Compound, Case, Functional, Remark, Result
the reaction EtCpH* → (EtCp)* + H* on Ru(10-11), EtCpH: 1-ethylcyclopentadiene, harmonic transition-state theory on RPBE//rev-vdW-DF2, -, "log10 of the forward rate constant in s⁻¹ (200 °C) 13.0; log10 of the forward rate constant in s⁻¹ (300 °C) 13.1; log10 of the forward rate constant in s⁻¹ (400 °C) 13.1; log10 of the backward rate constant in s⁻¹ (300 °C, per site at unit coverages) 6.8; log10 of the reaction probability per collision from the gas (300 °C) 0.0"
elementary step MoOF* + * → MoF* + O* on Mo(110), -, harmonic transition-state theory on optB88-vdW//rev-vdW-DF2, the same calculation in rev-vdW-DF2 missed its lab check on barriers, "log10 of the forward rate constant in s⁻¹ (200 °C) 5.8; log10 of the forward rate constant in s⁻¹ (300 °C) 7.0; log10 of the forward rate constant in s⁻¹ (400 °C) 7.9; log10 of the backward rate constant in s⁻¹ (300 °C, per site at unit coverages) 5.8"